Compound; Symmetry; System; Theory; Bader charge of the Se atom in charge state +1 [e]
ordered In0.25Al0.75P; P-43m; selenium replacing phosphorus (Se_P), ordered alloy; DFT-r2SCAN; -1.41